Compound	Space group	Case	Method	Remark	Result
β-Si3N4(0001) surface with 6.0 OH/nm² and 6.0 NH/nm²	-	ordered monolayer of the silanetriol C6H8O3Si (O-H* + R-Si(OH)3 → O-Si(OH)2R* + H2O, R = phenyl), molecules packed at 4 per nm², 2 to a cell	rev-vdW-DF2	this kind of calculation missed its lab check; such changes were mostly too negative; the silanes aren't cross-linked	work function shift relative to the uncoated surface, from the vacuum potential step in the absence of band bending -2.53 eV
individual Ru adatom on Ir(111) in the presence of 0.25 ML of coadsorbed S	-	-	r2SCAN+rVV10	not checked against measurements; functionals disagree on its spin; the added element's arrangement is assumed	ΔE_hop, easy direction 0.515 eV
theta-Al2O3	C2/m	oxygen–aluminum divacancy, lowest-energy configuration for each charge state	r²SCAN	not checked against measurements	lowest principal elastic dipole moment at charge -1 and EF = Ev (positive sign: defect expands the lattice) -15.7 eV; middle principal elastic dipole moment at charge -1, Fermi level at VBM (sign convention: positive expands the crystal) -0.5 eV; P1 in the -1 charge state for EF = Ev (elastic dipole principal values ordered P1 ≥ P2 ≥ P3, positive for dilatation of the crystal) 6.4 eV
amorphous indium zinc oxide with an atomic In:Zn ratio of 1:2	-	O atom (bonded to 2 In and 2 Zn at 1.99 to 2.24 Å), non-defective cell, melt-quench realization 1	r²SCAN	such values missed their lab check; a learned potential made the glass	¹⁷O QCC (C_Q) -2.84 MHz; electric-field-gradient (EFG) asymmetry η 0.82
amorphous multicomponent oxide with In, Ga and Zn cations in a mole ratio of 1:2:1	-	Ga atom (bonded to 4 O; 3.89 Å from the defect) at an O vacancy holding one H (charge -1; as H on metal; the missing O was bonded to 3 Ga; nearest metals Ga at 1.4 Å, Zn at 2.0 Å, Ga at 2.3 Å, Zn at 3.0 Å and Ga at 3.2 Å)	HSE06 on r2SCAN geometries	such values missed their lab check; a learned potential made the glass; metals trap two of the electrons, and in HSE06 such forms are almost never as stable as charge +1; the sign means little, as η is near 1	C_Q(⁷¹Ga) 15.8 MHz
oxygen vacancy (V_O) close to the interface between amorphous SiO2 and amorphous InGaZnO4	-	4.2 Å deep in the a-InGaZnO4 layer measured from interface 1, bonded to 1 Ga and 2 In	HISS	one site in one model; a metastable level in HSE06; the glass itself may hold the carrier; a nearby site is lower; a lower state of another sort isn't counted; a lower structure may be missing; the same calculation in HSE06 missed its lab check	thermodynamic charge-state transition energy (+2/+1) measured from the valence band top of amorphous InGaZnO4 3.21 eV
Al-site Cl at the commensurate Al3Sc(111)/TiN(111) heterointerface, N-terminated on the TiN side	-	one solute atom per 0.87 nm², with TiN strained -3.4% and -3.4% to fit a 1:4 surface-cell match at 0° rotation	r²SCAN	not checked against measurements; an idealized interface, with no sites tried inside the TiN	lowest segregation energy, referenced to a substitutional site in bulk Al3Sc (negative values favour segregation) -0.88 eV
8-layer stack of H-MoTe2 in AbA BcB CaC AbA BcB CaC AbA BcB stacking	-	stacking order: bottom → top, anions: uppercase	r2SCAN+rVV10	not checked against measurements	interlayer binding energy per unit area per interface 21.75 meV/Å^2; electrostatic potential difference (vacuum above minus vacuum below) -367.0 mV; vertical 2D polarization (up is positive) -3.249 pC/m
Ti(CH3C(CH2)CH3)(N(CH3)2)2Cl adsorbed on Al-terminated Al3Ti(110)	-	-	RPBE//rev-vdW-DF2	the same calculation in rev-vdW-DF2 missed its lab check	formation energy relative to Ti(s), CH4(g), NH3(g), HCl(g) and H2(g) 6.71 eV
amorphous InGaZnO4 (cooled at 3 K/ps)	-	O atom (bonded to 1 In and 2 Ga; 2.65 Å from the defect) at an O vacancy holding two H (charge +2; as one H on metal and a hydroxyl; the missing O was bonded to 2 In and 1 Zn; nearest metals In at 2.1 Å, Zn at 2.1 Å, In at 2.2 Å, Ga at 2.9 Å and Zn at 3.4 Å)	LAK on r2SCAN geometries	such values missed their lab check; a learned potential made the glass	¹⁷O QCC (C_Q) 4.16 MHz
Y3Pt2Ga9	Immm	relaxed using the r2SCAN functional, a the shortest axis and c the longest	r²SCAN	-	specific Sharvin conductance, (001) plane 0.252 ×10¹⁵ S/m²; specific Sharvin conductance, (100) plane 0.433 ×10¹⁵ S/m²; specific Sharvin conductance, (010) plane 0.381 ×10¹⁵ S/m²; specific Sharvin conductance, (110) plane 0.427 ×10¹⁵ S/m²; specific Sharvin conductance, (101) plane 0.417 ×10¹⁵ S/m²; specific Sharvin conductance, (011) plane 0.357 ×10¹⁵ S/m²
α-cristobalite SiO2(101) with 4.9 single silanols per nm²	-	reaction O-SiH2(NEt2)* + NH2 → O-SiH2(NEtCHMe)* + NH3 (hydrogen abstraction by a radical; following O-H* + SiH2(NEt2)2 → O-SiH2(NEt2)* + HNEt2; the grafted Si is bonded to one O of the surface), 1.63 nm² cell	HSE06-D3(BJ)//r2SCAN+rVV10	not checked against measurements	final-state energy with the by-product desorbed, referenced to the isolated reactants -0.70 eV; E(adsorbed products before desorption) − E(separated reactants) -0.85 eV; energy of desorption of the volatile reaction product 0.16 eV